{"formula": "unsupported (110) nanosheet comprising 6 cationic layers of t-HfO2 (P42/nmc)", "case": "hkl relative to a 3.6 Å × 3.6 Å × 5.2 Å cell, unpassivated, symmetry enforced", "xc": "r2SCAN+rVV10", "remark": "not checked against measurements; keeps its phase only while its symmetry is held; the k-mesh can miss a band edge", "ionisation energy (mean of both faces) [eV]": 7.50, "electron affinity (mean of both faces) [eV]": 3.59, "calculated band gap (counting any surface states) [eV]": 3.91}
{"formula": "IGZO (ZnInGaO4)", "sg": "R3m", "case": "point defect Zr_Zn", "xc": "r2SCAN with HSE06 band edges + a hydrogenic model with r2SCAN's band mass", "remark": "less sure for a partly filled d or f shell; the host's gap may be too narrow", "transition level above valence band (+2/+1) [eV]": 2.92, "transition level below conduction band (+2/+1) [eV]": 0.11, "transition level above valence band (+1/0) [eV]": 3.00, "transition level below conduction band (+1/0) [eV]": 0.03}